First-principles data

1. TaNiPdAu (F222, no. 22): SevenNet-0 (machine-learned potential) (remark: doubtful: it relaxed to a cell whose proportions differ from the given one's by over 8%) atomic volume 15.2 Å^3/atom
2. LaRu₂GeP (I4mm, no. 107): DFT-r2SCAN a-axis lattice constant 4.178 angstrom, unit cell dimension c 10.27 angstrom
3. Ni₂Cu₃In₅ (Cm, no. 8): DFT-PBEsol average DOS within approximately ±0.4 eV of the Fermi level 0.335 states/eV per atom
4. BaIr₂GaSn (P4/nmm, no. 129), (100)-oriented surface, 6.6 Å slab: r2SCAN+SOC average DOS within approximately ±0.2 eV of the Fermi level 0.558 states/eV per atom